First-principles data

formula, functional, remark, nearest-neighbor Cu distance at the step foot [Å], q_Bader at the step foot [e], absolute Hirshfeld spin magnetic moment at the base of the step [μ_B]
"single Ti atom adsorbed at an A-type, square-microfaceted step of Cu(111)", r²SCAN+rVV10, "the adatom is metastable, as it's lower once it enters or rearranges the surface", 2.50, 1.10, 1.63